{"compound": "Zn2GaMg", "space_group": "Pmma", "method": "MACE-MPA-0 (machine-learned potential)", "Voigt–Reuss–Hill shear modulus [GPa]": 10.11, "E_VRH [GPa]": 28.52, "Poisson's ratio (Voigt–Reuss–Hill average)": 0.411, "polycrystalline longitudinal elastic wave velocity v_l [km/s]": 3.513, "S-wave velocity of the polycrystalline material [km/s]": 1.366, "Debye temperature derived from elastic moduli [K]": 178.5}